First-principles data

1. clean amorphous InGaZnO$_4$ with adsorbed H$_2$S, non-dissociative adsorption, θ = 0.86 nm⁻²: RPBE-D3//r²SCAN+rVV10 (remark: not checked against measurements; one small patch, and a learned potential made the glass; at best metastable, as a reacted form is lower in r2SCAN+rVV10) adsorption energy E$_{ads}$ (negative = exothermic) -0.78 eV
2. In single atom on defective free-standing 1H-WSe$_2$ monolayer with a seven-atom vacancy (1 W + its 6 Se neighbours), adsorbed state, relaxed: r²SCAN+rVV10 In Bader charge 0.12 e, Hirshfeld moment on In 0.04 μ_B, net spin moment 1 μ_B, shortest In-W distance 3.07 Å
3. a-SiBCN containing 8 at.% H (Si$_{28}$B$_{24}$N$_{54}$C$_8$H$_{10}$ cell), reaction Si-C + HF → Si-F + H-C of one molecule with one Si-C bond, at one 2.01 Å bond picked as typical, with the attacked Si bonded to 2 N and 2 C, and the leaving C to 4 Si at angles of 91°, 115° and 117° to the bond, in the product: r²SCAN+rVV10 (remark: the glass is a bond-switching model; the molecule splits at another bond first) separation between the Si under attack and the departing C 3.10 Å, Si–F distance (attacked atom to the molecule's F) 1.63 Å, separation between the incoming molecule's F and the transferred H 2.02 Å, distance of the transferred hydrogen atom from the leaving carbon atom 1.08 Å
4. Rh adatom on a free-standing 1H-MoS$_2$ monolayer with a nearest-neighbour S divacancy in the top layer: rev-vdW-DF2 on r²SCAN+rVV10 geometries (remark: the same calculation in r2SCAN+rVV10 missed its lab check) binding energy at the most stable site, relative to the free atom (positive = bound) 5.18 eV, ΔE$_{TS}$ for atom permeation, referenced to the gas-phase atom -2.01 eV, energy at the most stable site relative to an adatom on the pristine sheet -1.89 eV, transition-state energy for passing through the sheet, relative to an adatom on the pristine sheet 1.28 eV
5. missing O atom near the interface of amorphous Al$_2$O$_3$ with amorphous InGaZn$_4$O$_7$, a-Al$_2$O$_3$ side, 0.7 Å from interface 1, local coordination 2 Al + 1 Zn: HSE06 (remark: one site in one model; one charge is only metastable; includes a wider rearrangement of the stack; not converged with the cell's size; a lower structure may be missing; this method missed its lab check) Fermi level above the amorphous Al$_2$O$_3$ VBM at which charge states +2 and 0 have equal formation energy 3.10 eV, conduction band minimum of amorphous Al$_2$O$_3$ minus the (+2/0) charge transition level 2.34 eV
6. greenockite (CdS), titanium replacing cadmium: r²SCAN+rVV10 (remark: the spin is unsure) unpaired-spin count for q = +2 0.0, unpaired-spin count for q = +1 1, unpaired-spin count for q = 0 2, Ti site-projected magnetic moment inside the PAW augmentation sphere, defect charge +1 0.88 μ_B, Ti site-projected magnetic moment inside the PAW augmentation sphere, defect charge 0 1.56 μ_B
7. amorphous In-Zn oxide (In:Zn = 1:1), Zn atom (bonded to 4 O; to 5 O without the defect; 3.52 Å from the defect) at an O vacancy holding two H (charge 0; as two H on metals; the missing O was bonded to 3 In and 1 Zn; nearest metals Zn at 1.9 Å, In at 2.1 Å, In at 2.2 Å, In at 2.7 Å and Zn at 3.2 Å): r2SCAN (remark: not checked against measurements; a learned potential made the glass; with the core hole its sign may differ) initial-state contribution to the Zn 1s binding energy shift from the average over Zn atoms in the defect-free film -0.27 eV, initial-state chemical shift of the Zn 1s XPS binding energy from the same atom's defect-free value 0.02 eV
8. a-SiC:H (42 at.% H, Si$_{40}$C$_{44}$H$_{60}$), one Kr atom, site of lowest insertion energy in one supercell, nearest atom of the unperturbed glass 2.27 Å from its center, tightest contact Kr–H 2.40 Å, thermal motion neglected: r²SCAN+rVV10 (remark: the glass is a bond-switching model) harmonic wavenumber ν̃ of the highest-frequency guest mode in a rigid glass matrix 120 cm-1, 2nd highest harmonic frequency of the guest (host atoms fixed) 80 cm-1, 3rd highest harmonic frequency of the guest (host atoms fixed) 50 cm-1
9. the gas-phase dissociation Al(SiCl3)Cl2 → Al(SiCl3)Cl + Cl: PBE0-D3(BJ)//ωB97X-D3(BJ) (remark: not checked against measurements) bond dissociation energy (BDE) at 0 K 4.80 eV
10. non-crystalline HfO$_2$ with 6.7 surface OH groups per square nanometer, reaction Hf(NMe2)4 → HfC8H24N4(H)* (in which the surface's O-H bond parts, with what it took from the surface in brackets; Hf(NMe2)4 = tetrakis(dimethylamido)hafnium) at a full inhibitor layer of hexamethyldisilazane (bound by SiMe3(NHSiMe3) + H* → SiC3H9* + SiC3H11N; 2.5 per nm²), less one molecule per cell,, 1.19 nm² slab cell, gas phase at 10 Pa: transition-state theory on HSE06-D3(BJ)//r²SCAN+rVV10 (remark: not checked against measurements; a product has no bond to the surface, and might desorb; one patch of a glass that a learned potential made; the product can fall back, so it assumes a further step that takes 1 s; with estimated vibrations) log10 of the site-normalised net rate (s⁻¹) at 150 °C, parallel reactions not considered -9.1, log10 of the site-normalised net rate (s⁻¹) at 250 °C, parallel reactions not considered -11.4, log10 of the site-normalised net rate (s⁻¹) at 350 °C, parallel reactions not considered -12.9
11. clean (100)-oriented MgO surface, C atom (in CHO2; bonded to H and 2 O) of reacted HCOOH (split into CHO2 (on Mg) and H (on O)), areal coverage of 0.71 per square nanometer: PBEsol ΔSCF on r²SCAN+rVV10 geometries (remark: not checked against measurements; other products may be lower; less sure, as electrons probably drifted into a level that the hole pulls down) C 1s XPS chemical shift with respect to C bound to H and 2 O in gas-phase HCOOH -2.89 eV
12. Ta at the (20-21)[1-210] symmetric tilt grain boundary in hcp Ru, one solute atom per 0.72 nm²: r2SCAN (remark: only its sign was checked against measurements; the host has moments that may be an artifact) free-surface minus interface segregation energy per solute atom (Rice-Wang, negative = embrittling), with the most stable site on either fracture surface 0.08 eV, ΔW$_{sep}$ (solute at its lowest-energy fracture-surface site) 0.02 J m⁻²